Relaxed structures from a DFT study of a free-standing (001) film of 6 cation layers cut from monoclinic (P21/c) ZrO2; 2×1 cell, bare, doped with 2 Sm for Zr and 1 O vacancy per 54 Å² cell

They can include metastable forms, forms that only their symmetry keeps from distorting, and reference structures, such as a clean host or a free molecule. Many lattices were held, and may come from another functional. Learned potentials proposed many of the starting structures, and made any amorphous part.

A film (47 O, 2 Sm and 22 Zr atoms), relaxed in r2SCAN+rVV10:
71
Lattice="10.2594 0 0 0 5.2336 0 0 0 29.4" pbc="T T F"
O 9.285 1.533 6.976
O 4.048 4.393 7.077
O 6.904 4.366 7.06
O 1.074 4.152 7.219
Zr 8.104 0.381 7.996
Zr 5.524 3.411 8.036
Zr 0.137 2.718 8.141
Zr 2.588 4.901 8.288
O 1.702 1.541 8.62
O 6.745 1.775 8.586
O 9.008 4.015 9.149
O 3.922 3.654 9.477
O 3.901 0.978 9.618
O 9.182 1.368 9.647
O 6.373 4.088 9.818
O 1.272 3.861 9.874
Zr 2.65 2.336 10.522
Zr 7.653 2.511 10.479
Zr 10.02 5.032 10.845
Zr 4.838 5.013 10.947
O 1.293 1.062 11.348
O 6.404 1.175 11.334
O 8.438 3.949 11.821
O 3.297 3.889 11.969
O 3.72 1.325 12.23
O 8.84 1.357 12.169
O 0.568 4.197 12.638
O 5.736 4.192 12.715
Zr 7.316 0.274 13.126
Zr 2.16 0.214 13.164
Zr 9.556 2.843 13.504
Zr 4.408 2.855 13.59
O 0.921 1.623 13.949
O 6.039 1.628 13.981
O 7.993 3.968 14.489
O 2.86 3.975 14.564
O 8.436 1.302 14.761
O 3.295 1.286 14.855
O 0.122 3.636 15.318
O 5.203 3.603 15.482
Zr 1.726 2.405 15.799
Zr 6.889 2.416 15.767
Zr 9.147 5.039 16.142
Zr 3.954 5.04 16.255
O 0.508 0.998 16.572
O 5.618 0.988 16.611
O 7.551 3.963 17.141
O 2.448 3.87 17.186
O 8.023 1.404 17.346
O 2.846 1.32 17.481
O 9.98 4.23 17.924
Zr 6.52 0.295 18.391
O 4.696 4.383 18.365
Zr 1.29 0.209 18.495
Zr 8.692 2.911 18.79
Zr 3.464 2.783 18.882
O 0.003 1.611 19.209
O 5.154 1.557 19.317
O 7.033 4.011 19.742
O 2.122 4.029 19.826
O 7.676 1.375 19.949
O 2.416 1.344 20.09
O 9.461 3.824 20.518
Sm 4.12 0.09 20.811
O 4.335 3.143 21.122
Sm 0.692 2.385 21.189
Zr 6.267 2.531 21.151
Zr 8.158 5.105 21.483
O 6.065 0.678 21.885
O 9.671 0.883 22.199
O 7.389 3.507 22.424

A film (47 O, 2 Sm and 22 Zr atoms), relaxed in r2SCAN+rVV10:
71
Lattice="10.2594 0 0 0 5.2336 0 0 0 29.5" pbc="T T F"
O 9.271 1.534 7
O 6.912 4.386 7.032
O 4.046 4.415 7.051
O 1.077 4.142 7.208
Zr 8.081 0.39 8.019
Zr 5.526 3.433 8.002
Zr 0.125 2.73 8.147
Zr 2.585 4.91 8.268
O 1.678 1.538 8.628
O 6.73 1.801 8.59
O 9.014 4.035 9.153
O 3.93 3.665 9.449
O 3.899 0.994 9.578
O 9.161 1.388 9.677
O 6.391 4.145 9.766
O 1.277 3.88 9.869
Zr 2.655 2.349 10.497
Zr 7.636 2.545 10.484
Zr 4.849 5.039 10.912
Zr 10.025 5.048 10.85
O 6.401 1.206 11.338
O 1.292 1.086 11.355
O 8.457 3.963 11.82
O 3.316 3.909 11.935
O 3.732 1.332 12.185
O 8.836 1.369 12.214
O 0.58 4.201 12.645
O 5.789 4.161 12.624
Zr 2.174 0.229 13.142
Zr 7.319 0.276 13.141
Zr 4.449 2.862 13.532
Zr 9.559 2.861 13.523
O 0.903 1.615 13.969
O 6.043 1.601 13.996
O 2.887 3.968 14.509
O 8.016 3.984 14.501
O 3.308 1.3 14.795
O 8.431 1.315 14.831
O 5.285 3.678 15.328
O 0.136 3.673 15.359
Zr 1.754 2.423 15.758
Zr 6.897 2.433 15.805
Zr 4.001 5.023 16.174
Zr 9.139 5.047 16.194
O 0.456 1.084 16.638
O 5.612 1.066 16.635
O 2.482 3.883 17.09
O 7.589 3.964 17.172
O 2.847 1.321 17.41
O 8.021 1.417 17.465
O 4.879 4.179 17.993
O 9.949 4.295 18.078
Zr 6.497 0.245 18.405
Zr 1.234 0.376 18.473
Zr 3.588 2.802 18.707
Zr 8.72 2.885 18.954
O 5.028 1.375 19.29
O 0.031 1.686 19.422
O 2.195 4.139 19.623
O 7.02 3.931 19.816
O 7.548 1.315 20.05
O 2.486 1.447 20.057
O 4.298 3.394 20.739
O 9.489 3.811 20.825
Zr 6.002 2.354 21.035
Zr 3.59 0.017 21.084
Sm 1.183 2.958 21.212
Sm 7.837 4.931 21.722
O 5.383 0.623 21.909
O 2.193 4.737 22.292
O 7.079 3.064 22.5

A film (47 O, 2 Sm and 22 Zr atoms), relaxed in r2SCAN+rVV10:
71
Lattice="10.2594 0 0 0 5.2336 0 0 0 29.5" pbc="T T F"
O 9.243 1.492 6.997
O 6.871 4.333 7.061
O 4.012 4.358 7.078
O 1.039 4.11 7.226
Zr 8.06 0.342 8.019
Zr 5.49 3.379 8.035
Zr 0.096 2.683 8.153
Zr 2.553 4.866 8.291
O 1.657 1.501 8.634
O 6.705 1.746 8.6
O 8.977 3.983 9.162
O 3.892 3.622 9.48
O 3.867 0.948 9.611
O 9.141 1.337 9.668
O 6.347 4.076 9.807
O 1.242 3.832 9.884
Zr 2.619 2.302 10.524
Zr 7.615 2.488 10.49
Zr 4.808 4.986 10.945
Zr 9.993 5.002 10.857
O 6.367 1.153 11.347
O 1.259 1.039 11.365
O 8.414 3.921 11.828
O 3.269 3.861 11.972
O 3.691 1.291 12.225
O 8.804 1.329 12.19
O 5.727 4.138 12.683
O 0.541 4.168 12.652
Zr 7.283 0.242 13.134
Zr 2.133 0.186 13.174
Zr 9.526 2.815 13.518
Zr 4.384 2.828 13.581
O 0.886 1.592 13.966
O 5.995 1.573 14.004
O 7.97 3.945 14.497
O 2.834 3.941 14.569
O 3.266 1.264 14.848
O 8.398 1.281 14.784
O 0.091 3.61 15.338
O 5.212 3.627 15.411
Zr 1.702 2.379 15.801
Zr 6.85 2.391 15.78
Zr 3.951 5.004 16.246
Zr 9.108 5.013 16.154
O 0.476 0.969 16.581
O 5.553 1.034 16.661
O 2.402 3.873 17.188
O 7.509 3.951 17.151
O 7.975 1.386 17.377
O 2.822 1.31 17.479
O 9.932 4.207 17.948
O 4.747 4.232 18.181
Zr 6.457 0.278 18.438
Zr 1.278 0.158 18.451
Zr 8.582 2.919 18.804
Zr 3.492 2.775 18.877
O 10.183 1.558 19.191
O 4.996 1.381 19.405
O 2.057 3.972 19.822
O 7.033 4.024 19.772
O 7.571 1.422 19.96
O 2.321 1.339 20.06
O 9.525 3.721 20.559
Zr 0.688 2.373 20.858
O 4.277 3.219 21.023
Sm 3.948 0.147 21.08
Zr 6.211 2.54 21.173
Sm 8.235 5.192 21.712
O 5.873 0.728 21.996
O 10.234 1.147 22.129
O 7.334 3.323 22.503

A film (47 O, 2 Sm and 22 Zr atoms), relaxed in r2SCAN+rVV10:
71
Lattice="10.2594 0 0 0 5.2336 0 0 0 29.5" pbc="T T F"
O 9.152 1.635 7.012
O 6.806 4.494 7.028
O 3.94 4.522 7.056
O 0.981 4.227 7.204
Zr 7.957 0.496 8.035
Zr 5.421 3.546 8.004
Zr 0.009 2.834 8.15
Zr 2.475 5.01 8.273
O 6.611 1.914 8.61
O 1.541 1.624 8.662
O 8.913 4.15 9.15
O 3.827 3.763 9.457
O 3.779 1.095 9.581
O 9.04 1.505 9.688
O 6.293 4.282 9.753
O 1.181 3.997 9.863
Zr 2.542 2.45 10.505
Zr 7.522 2.664 10.498
Zr 9.93 5.161 10.843
Zr 4.737 5.143 10.916
O 1.167 1.221 11.401
O 6.271 1.335 11.364
O 8.364 4.091 11.81
O 3.216 4.012 11.945
O 3.615 1.426 12.187
O 8.713 1.495 12.215
O 5.711 4.229 12.589
O 0.507 4.27 12.598
Zr 7.203 0.394 13.133
Zr 2.064 0.323 13.157
Zr 4.353 2.958 13.532
Zr 9.457 2.991 13.521
O 0.744 1.658 14.047
O 5.878 1.627 14.069
O 2.809 4.06 14.523
O 7.937 4.125 14.475
O 3.187 1.404 14.778
O 8.302 1.479 14.817
O 5.229 3.819 15.281
O 0.107 3.892 15.269
Zr 1.637 2.538 15.744
Zr 6.756 2.508 15.851
Zr 9.002 5.184 16.143
Zr 3.961 5.142 16.181
O 5.421 1.254 16.811
O 0.214 1.451 16.813
O 2.374 4.019 17.111
O 7.514 4.028 17.102
O 2.742 1.391 17.326
O 7.842 1.355 17.408
O 4.861 4.221 17.931
O 9.947 4.425 17.873
Zr 1.299 0.246 18.214
Zr 6.451 0.174 18.431
Sm 8.999 2.725 18.92
Sm 3.494 2.868 18.92
O 4.901 1.135 19.704
O 0.711 1.61 19.71
O 7.053 3.882 19.855
O 2.394 4.748 19.874
O 7.596 1.195 20.084
O 9.743 4.184 20.72
O 4.393 3.307 21.149
Zr 6.24 2.392 21.178
Zr 4.076 0.023 21.296
Zr 0.761 0.411 21.363
Zr 8.011 4.954 21.606
O 5.904 0.581 22.101
O 2.522 0.581 22.328
O 9.444 0.879 22.409
O 7.325 3.323 22.488

A film (47 O, 2 Sm and 22 Zr atoms), relaxed in r2SCAN+rVV10:
71
Lattice="10.2594 0 0 0 5.2336 0 0 0 29.5" pbc="T T F"
O 9.19 1.534 7.017
O 6.843 4.398 7.022
O 3.974 4.432 7.057
O 1.02 4.122 7.21
Zr 7.99 0.397 8.038
Zr 5.456 3.451 7.998
Zr 0.041 2.733 8.157
Zr 2.51 4.912 8.278
O 6.647 1.821 8.605
O 1.57 1.521 8.675
O 8.95 4.053 9.15
O 3.862 3.665 9.458
O 3.814 0.999 9.579
O 9.072 1.406 9.695
O 6.33 4.19 9.742
O 1.215 3.899 9.876
Zr 2.577 2.352 10.508
Zr 7.555 2.573 10.495
Zr 4.777 5.05 10.911
Zr 9.967 5.068 10.851
O 1.204 1.127 11.414
O 6.317 1.229 11.35
O 8.407 3.994 11.802
O 3.251 3.92 11.949
O 3.656 1.332 12.183
O 8.755 1.401 12.224
O 5.754 4.122 12.571
O 0.537 4.183 12.631
Zr 7.248 0.284 13.126
Zr 2.109 0.226 13.165
Zr 4.386 2.867 13.526
Zr 9.502 2.879 13.534
O 5.921 1.534 14.042
O 0.789 1.553 14.068
O 2.837 3.958 14.534
O 7.995 4.028 14.454
O 3.241 1.301 14.777
O 8.342 1.372 14.821
O 5.272 3.731 15.258
O 0.136 3.762 15.355
Zr 1.695 2.41 15.777
Zr 6.772 2.4 15.824
Zr 9.069 5.101 16.146
Zr 3.997 5.046 16.187
O 5.452 1.153 16.791
O 0.252 1.353 16.825
O 2.411 3.899 17.135
O 7.603 3.883 17.067
O 2.79 1.264 17.339
O 7.842 1.216 17.376
O 4.954 4.115 17.904
O 9.89 4.501 18.079
Zr 1.394 0.104 18.318
Zr 6.52 0.042 18.439
Sm 9.055 2.559 18.724
Sm 3.582 2.784 18.939
O 0.9 1.701 19.553
O 5.041 1.085 19.684
O 7.288 3.809 19.797
O 2.549 4.635 19.846
O 7.727 1.121 20.137
O 9.887 3.578 20.935
O 4.642 3.444 21.035
Zr 4.085 0.141 21.234
Zr 6.353 2.372 21.231
Zr 8.381 4.783 21.424
Zr 0.782 1.998 21.509
O 2.638 1.4 21.901
O 5.727 0.76 22.217
O 9.738 0.823 22.262
O 7.409 3.463 22.483

A film (47 O, 2 Sm and 22 Zr atoms), relaxed in r2SCAN+rVV10:
71
Lattice="10.2594 0 0 0 5.2336 0 0 0 29.3" pbc="T T F"
O 8.511 1.253 7.002
O 0.464 3.904 6.999
O 3.424 3.886 7.231
O 6.205 4.022 7.283
Zr 9.762 2.46 7.962
Zr 7.39 0.069 8.14
Zr 1.887 4.726 8.099
O 1.145 1.376 8.488
Zr 4.807 3.168 8.459
O 6.165 1.51 9.006
O 8.508 3.758 9.108
O 3.598 1.524 9.315
O 0.734 3.736 9.548
O 8.767 1.135 9.592
O 3.302 4.119 9.824
O 6.018 4.147 9.922
Zr 2.032 2.353 10.408
Zr 4.725 0.367 10.643
Zr 7.482 2.427 10.581
Zr 9.698 4.915 10.81
O 1.014 0.845 11.213
O 5.994 1.618 11.661
O 8.257 3.854 11.831
O 3.336 1.765 11.969
O 8.705 1.272 12.122
O 0.671 3.605 12.133
O 4.679 4.492 12.39
Sm 2.104 0.004 13.173
Sm 7.024 0.025 13.363
Zr 9.621 2.633 13.47
Zr 4.515 2.708 13.462
O 0.845 1.495 14.183
O 6.066 1.807 14.215
O 8.36 3.816 14.537
O 3.174 3.768 14.572
O 3.417 1.247 14.74
O 8.467 1.268 14.911
O 0.574 3.947 15.025
O 5.709 4.104 15.002
Zr 1.938 2.465 15.76
Zr 7.065 2.571 15.887
Zr 4.297 5.105 16.109
Zr 9.455 5.075 16.078
O 5.77 1.202 16.752
O 0.533 1.304 16.842
O 7.891 4.135 17.023
O 2.743 4.009 17.097
O 3.093 1.415 17.322
O 8.156 1.477 17.532
O 5.271 4.077 17.745
O 0.122 4.063 17.837
Zr 6.72 0.227 18.425
Zr 1.636 0.254 18.374
Zr 3.848 2.95 18.749
Zr 9.223 2.706 18.792
O 5.172 1.385 19.413
O 0.07 1.031 19.606
O 7.678 3.847 19.551
O 2.638 4.316 19.684
O 2.547 1.656 19.833
O 7.703 1.182 20.161
O 4.926 3.829 20.511
O 10.097 3.454 20.669
Zr 3.926 0.393 20.986
Zr 6.396 2.558 21.097
Zr 8.723 4.88 21.226
Zr 0.969 1.799 21.334
O 5.362 1.236 22.08
O 2.448 0.807 22.228
O 7.507 3.751 22.238
O 9.822 0.875 22.301

A film (47 O, 2 Sm and 22 Zr atoms), relaxed in r2SCAN+rVV10:
71
Lattice="10.2594 0 0 0 5.2336 0 0 0 29.5" pbc="T T F"
O 6.154 4.81 7.014
O 8.501 1.899 7.17
O 3.377 0.017 7.38
O 0.698 4.089 7.399
Zr 4.745 3.947 8.031
Zr 7.207 0.808 8.142
Zr 9.615 3.042 8.343
Zr 1.846 5.203 8.601
O 5.85 2.284 8.751
O 8.394 4.559 8.984
O 0.517 1.535 9.286
O 3.137 3.851 9.566
O 5.68 4.757 9.68
O 8.201 1.803 9.883
O 0.523 4.107 10.026
O 2.945 1.215 10.158
Zr 6.693 3.032 10.602
Zr 9.387 0.328 10.802
Zr 1.699 2.667 10.907
Zr 4.208 0.044 11.146
O 8.117 4.18 11.555
O 5.623 1.556 11.677
O 0.814 1.027 11.997
O 3.025 3.746 12.115
O 5.573 4 12.201
O 8.579 1.435 12.459
O 0.522 3.639 12.563
O 3.432 0.904 13.038
Zr 4.567 2.648 13.405
Sm 7.145 5.185 13.419
Zr 1.775 4.944 13.512
Zr 9.757 2.369 13.753
O 5.658 1.322 14.555
O 8.436 3.688 14.631
O 1.125 1.404 14.656
O 3.127 3.551 14.703
O 5.83 3.752 14.811
O 8.486 1.119 15.2
O 0.654 4.05 15.182
Zr 6.96 2.46 15.952
Sm 4.552 5.099 16.051
Zr 1.755 2.676 16.283
Zr 9.402 4.9 16.367
O 6.237 0.943 17.085
O 0.574 1.202 17.235
O 8.378 3.322 17.171
O 3.195 1.429 17.318
O 3.01 3.986 17.34
O 5.652 3.641 17.607
O 0.548 3.73 17.83
O 8.55 0.633 18.031
Zr 1.912 0.09 18.521
Zr 9.504 2.309 18.801
Zr 4.12 2.818 18.816
Zr 6.797 5.076 18.773
O 5.373 1.251 19.541
O 7.992 3.474 19.649
O 0.329 0.588 19.858
O 2.8 1.498 19.927
O 2.962 4.141 19.851
O 5.441 3.88 20.34
O 7.817 0.807 20.489
O 0.12 3.099 20.658
Zr 4.167 0.261 21.091
Zr 6.682 2.383 21.194
Zr 9.064 4.581 21.295
Zr 1.175 1.5 21.495
O 5.421 1.305 22.217
O 2.673 0.514 22.335
O 7.825 3.488 22.347
O 10.062 0.565 22.486
